First-principles data

[r2SCAN+rVV10] OH-terminated a-SiO2, 4.1 OH/nm², etch step (*O)3SiF + HCl(g) → (*O)2SiClF + *OH (HCl breaking the Si-O back bond), initial Si site coordination: 1 F at 1.59 Å + 3 O at 1.60/1.63/1.63 Å, A_cell = 1.45 nm² (remark: one patch of a glass that a learned potential made; one site of one small amorphous model; the reference surface relaxed to a lower form; the surface is metastable, as it has a lower form): net Bader charge on the reacting Si atom at the saddle point = 3.31 e, net Bader charge on the reacting O atom at the saddle point = -1.57 e, net Bader charge on the reacting Cl atom at the saddle point = -0.72 e, net Bader charge on the reacting H atom at the saddle point = 0.66 e
[r2SCAN+rVV10] three-coordinated Si bonded to one Ge, one O and one Si near the interface of HfO2/SiO2 on Si0.75Ge0.25(001) biaxially strained to Si, 0.6 Å into the Si0.75Ge0.25 from interface 1, the upper (001) face of Si0.75Ge0.25 against SiO2, total charge 0, reaction: Si-F + H2O → Si-OH + HF (remark: one path at one site in one model; more than one step, with one saddle converged; not checked against measurements): relative energy of the transition structure (zero: neutral passivated defect alone + gaseous H2O) = 1.32 eV
[HSE06 on r2SCAN geometries] a-InZnO (In:Zn = 5:1), In atom (bonded to 6 O; 3.09 Å from the defect) at interstitial H (charge +1; as a hydroxyl; nearest metals In at 2.5 Å, In at 2.7 Å, In at 2.8 Å, In at 2.8 Å and In at 2.9 Å) (remark: such values missed their lab check, which had only other elements; a learned potential made the glass): ¹¹⁵In C_Q = -188 MHz
[RPBE//rev-vdW-DF2] palladium silicide (10-10) [#189], outer planes as cut: Pd/Si/Pd/Pd2Si at depths of 0.0/0.3/0.7/2.2 Å (remark: not checked against measurements): electron work function = 4.5 eV; vs lab value: Pd2Si (P-62m): work function 5.1 eV
[r²SCAN] Y5Si3H [#193], r²SCAN geometry (remark: a lower, magnetic state may exist): ballistic conductance per unit area across the (0001) plane = 0.299 ×10¹⁵ S/m², ballistic conductance per unit area across the (10-10) plane = 0.194 ×10¹⁵ S/m², ballistic conductance per unit area across the (11-20) plane = 0.195 ×10¹⁵ S/m², ballistic conductance per unit area across the (10-11) plane = 0.265 ×10¹⁵ S/m²
[optB88-vdW//rev-vdW-DF2] dissociation of adsorbed CHCC into adsorbed CH and C2 on the Al-terminated RuAl(100) surface (remark: the same calculation in rev-vdW-DF2 missed its lab check): activation energy (Ea) relative to the adsorbed reactant state = 2.05 eV
[a collision-limit estimate on PBE0-D3(BJ)] gas-phase reaction ZrF2(OH)2 → ZrF(OH)2 + F (remark: not checked against measurements): log10 of an upper bound on the high-pressure rate constant in s⁻¹ at 200 °C = -53.2, log10 of an upper bound on the high-pressure rate constant in s⁻¹ at 300 °C = -41.0, log10 of an upper bound on the high-pressure rate constant in s⁻¹ at 400 °C = -32.5
[ωB97X-D3(BJ)] gaseous Ti(SiMe3)Cl3, name: trichloro(trimethylsilyl)titanium: Ti-Si internuclear distance = 2.513 Å, r(Ti-Cl) (center to ligand) = 2.186 Å, Cl–Ti–Cl valence angle = 119 °, Cl–Ti–Si valence angle = 95 °
[r2SCAN+rVV10] a shorted capacitor of wurtzite AlN (0001) between Al(111) electrodes, 8 cation planes thick, fcc Al strained to fit the film, abrupt single-domain model (remark: the same calculation in HSE06 missed its lab check; an electrode reconstructed): conduction-band offset from the electrode Fermi level (P away from the interface) = 2.25 eV, electron Schottky barrier height with polarization pointing toward the interface = 2.35 eV, hole injection barrier at the electrode from which the polarization points away = 2.68 eV, depth of the valence-band maximum below the electrode Fermi level (P toward the interface) = 2.58 eV
[r2SCAN + one-dimensional multiphonon theory with HSE06 coupling] monoclinic ZrO2 [P21/c], W on Zr's site, net spin 1 μB at charge +1 and 2 μB at charge 0 (remark: the host also self-traps holes; from an extrapolated curve; other routes probably dominate; such values missed their lab check badly, and real capture can be far faster): direct multiphonon hole capture cross-section at room temperature, charge state 0 = 1.4e-24 cm²
[HSE] 4H-silicon carbide, C_{i} defect, 4H structure, spin-1 center with net charge 0 and roughly Cs symmetry (remark: such values missed their lab check; not corrected for spin contamination; values under 150 MHz may be the supercell's): axial ZFS DSS from the spin-spin interaction alone = 2273 MHz, spin-spin ZFS parameter abs(ESS) = 77 MHz
[rev-vdW-DF2] decomposition of surface-bound CH3CHCH2 to surface-bound CH3CCH2 and hydrogen adatom on Cu(111) (remark: this method missed its lab check): activation energy (Ea) relative to the adsorbed reactant state = 1.41 eV, saddle-point energy with respect to the gaseous reactant = 0.97 eV
[LAK] YCBr [#12], r²SCAN meta-GGA geometry, axes labelled c, a, b from longest to shortest (remark: without dispersion, so weakly bound layers or chains may lie too far apart): average carrier speed at the Fermi level = 7.32 ×10⁵ m/s
[RPBE//rev-vdW-DF2] cyclopentadienyl formation on Ir(111) via cyclo[CH(O)CHCHCHCH]* → C5H5* + O*: activation energy (Ea) relative to the adsorbed reactant state = 1.15 eV
[DLPNO-CCSD(T)/CBS//B3LYP-D4 plus ωB97M-V/SMD solvation with no outer waters and a literature proton hydration energy] the aqueous equilibrium [Bi(H2O)8]³⁺ ⇌ [Bi(OH)(H2O)5]²⁺ + 2 H2O + H⁺ (remark: the same calculation in ωB97M-V/SMD missed its lab check; the method's mean absolute error on like measurements is 4.4 log units): −log Ka at 25 °C = -4.4
[a collision-limit estimate on ωB97M(2)//PBE0-D3(BJ)] gas-phase reaction WCl4(OiPr)2 → WCl4(OiPr) + OiPr (remark: not checked against measurements): log10 of an upper bound on the high-pressure rate constant in s⁻¹ at 200 °C = -12.2, log10 of an upper bound on the high-pressure rate constant in s⁻¹ at 300 °C = -6.4, log10 of an upper bound on the high-pressure rate constant in s⁻¹ at 400 °C = -2.3
[PBE0-D3(BJ)] the gas-phase reaction GeH3(NMe2) → GeH4 + MeN=CH2 (remark: not checked against measurements): reaction enthalpy ΔHr at T = 298 K = 97.0 kJ mol⁻¹, entropy change of the reaction at 298 K and 1 bar = 141 J/(mol K)
[PBEsol ΔSCF on r2SCAN geometries] zinc-blende gallium arsenide, Li_{Ga} defect, charge -2, atom: As with 3 Ga at 2.40 to 2.41 Å and 1 Li at 2.42 Å, 2.4 Å from the defect (remark: such values missed their lab check; one k-point can split like atoms by about 0.3 eV): As 3d core-level shift relative to the perfect crystal = -0.99 eV
[r²SCAN] GaAl7N8 (gallium aluminum nitride) [#8], Co_{i} defect, chemically ordered alloy: Q_Bader(Co), q = +3 = 0.86 e, Q_Bader(Co), q = +1 = 0.34 e, Q_Bader(Co), q = 0 = -0.16 e, Q_Bader(Co), q = -1 = -0.56 e
[r2SCAN ΔSCF on r2SCAN+rVV10 geometries] hydroxyl-covered monoclinic HfO2(-111) with OH densities of 2.3 nm⁻² (terminal) and 2.3 nm⁻² (bridging), surface O atom (bonded to H and Hf, and to Si of the adsorbate; 0.1 Å above the adsorbate-free surface's top heavy atom) beside intact adsorbed Si(OEt)4, surface coverage 0.76 nm⁻² (remark: its lab check passed, but had no case like this): oxygen 1s ionisation energy referred to the adsorbate-free surface's vacuum level after calibration against a single measured line = 537.20 eV, EB(O 1s) − EB(substrate O 1s) = 2.00 eV, O 1s initial-state shift vs. the substrate line = 0.73 eV, O 1s XPS shift due to final-state effects, measured from the substrate's own peak = 1.27 eV
[r2SCAN+rVV10] 2H-WSe2 [P63/mmc], Ni on W's site: Q_Bader(Ni), q = +1 = 0.39 e, Q_Bader(Ni), q = -1 = 0.37 e
[LAK on r2SCAN geometries] amorphous InGaZnO4 quenched at 3 K/ps, O atom (bonded to 1 In, 1 Ga and 1 Zn; 3.96 Å from the defect) at interstitial H (charge -1; as H on metal; nearest metals Zn at 1.8 Å, Zn at 2.0 Å, Ga at 2.0 Å, Ga at 2.8 Å and Zn at 3.1 Å) (remark: such values missed their lab check; a learned potential made the glass; usually not the lowest form at this charge): ¹⁷O NMR quadrupolar coupling parameter C_Q = 4.16 MHz
[PBE0-D3(BJ)//ωB97X-D3(BJ)] gas-phase dissociative electron attachment e⁻ + SiMe2F(NHSiMe3) → SiMeF(NHSiMe3)⁻ + CH3 (remark: not checked against measurements): reaction threshold energy from thermochemistry at 0 K = 2.73 eV
[harmonic transition-state theory on optB88-vdW//rev-vdW-DF2] dissociation of adsorbed OH into adsorbed H and O on Mo(321) (remark: the same calculation in rev-vdW-DF2 missed its lab check on barriers): log10 of the forward rate constant in s⁻¹ at 200 °C = 5.0, log10 of the forward rate constant in s⁻¹ at 300 °C = 6.4, log10 of the forward rate constant in s⁻¹ at 400 °C = 7.3, log10 kb (s⁻¹ per site, unit coverages) at 300 °C = -1.1
[r2SCAN on r2SCAN+rVV10 geometries] bare NiSi(010), in the setting Pnma, whose b is the shortest axis, reacted Cl2 (split into 2 × Cl (on Si)), coverage 0.89 per nm² (remark: the thin slab distorts; the surface is metastable, as it has a lower form; other products may be lower): adsorbate-modified work function = 5.07 eV
[r2SCAN+rVV10] monoclinic (P21/c) HfO2 with V on 12.5% of the cation sites and compensating vacancies on 3.12% of the cation sites, stress-free, one quasi-random Hf27V4O64 cell: effective coordination number of V = 4.1, average bond distance of V to its bonded neighbors = 1.776 Å, effective coordination number of Hf = 6.5, average bond distance of Hf to its bonded neighbors = 2.115 Å, effective coordination number of O = 2.9, average bond distance of O to its bonded neighbors = 2.048 Å
[HISS] N3≡Ga• dangling bond near the SiO2/Al0.25Ga0.75N polar-face interfaces, 0.6 Å into the Al0.25Ga0.75N from interface 1, the metal face, (0001), of Al0.25Ga0.75N against SiO2, total charge +1, reaction: Ga-H + H on an anion → bare Ga + H2 (remark: one path at one site in one model; the reactants have a lower arrangement; not checked against measurements): E(initial) − E(neutral DB) − E(H2, gas) − E(hole at Al0.25Ga0.75N VBM) = -3.94 eV
[rev-vdW-DF2] β-Si3N4(0001) with 6.0 NH2 and 6.0 NH per nm², band of the rock of NH2 bonded to Si (the lower in wavenumber of 2 such; 2 modes per cell) at the reacting site after the step N-H* + MoCl5 → N-MoCl4* + HCl, 1.5 nm² cell (remark: not checked against measurements; the product may have lower forms; less sure, as it couples to atoms that were held): per-cell infrared absorption intensity for light polarized normal to the surface = 0.4 km/mol
[transition-state theory on r2SCAN+rVV10] wurtzite CoO(0001) with 5.7 bridging OH per nm² (a model of cobalt's native oxide), reaction [C2H3O2]* + Ru(EtCp)2 → EtCp* + [C2H3O2]Ru(EtCp)* (Ru(EtCp)2 = bis(ethylcyclopentadienyl)ruthenium) at a full inhibitor layer of acetic acid (bound by AcOH + OH* → C2H3O2* + H2O; 5.7 per nm²), 1.40 nm² cell, gas at 10 Pa (remark: not checked against measurements; from a constrained structure, not a true saddle; the final products' energy is unknown; with estimated vibrations): log10 of net reaction events per site per second at 150 °C, disregarding competing reactions = -46.7, log10 of net reaction events per site per second at 250 °C, disregarding competing reactions = -38.0, log10 of net reaction events per site per second at 350 °C, disregarding competing reactions = -32.1
[a collision-limit estimate on ωB97M(2)//PBE0-D3(BJ)] gas-phase reaction Ta(SiMe3)F4 → TaF4 + SiMe3 (remark: not checked against measurements): log10 of an upper bound on the high-pressure rate constant in s⁻¹ at 200 °C = -8.7, log10 of an upper bound on the high-pressure rate constant in s⁻¹ at 300 °C = -3.9, log10 of an upper bound on the high-pressure rate constant in s⁻¹ at 400 °C = -0.5
[ωB97M-V without VV10//ωB97X-D3(BJ)] gaseous RuH(PF3), name: hydrido(trifluorophosphine)ruthenium: molecular dipole moment = 4.16 D
[HSE06 (relaxed in HSE06)] nitrogen incorporated in place of oxygen in an amorphous In-Ga-O network (In-to-Ga ratio of 1 to 2), on O site, pre-defect bond distances to Ga/In/In = 1.83/2.06/2.15 Å (remark: a learned potential made the glass; not checked against measurements, and a related check on crystals missed; one site in one model): correlation energy U including structural relaxation = -1.11 eV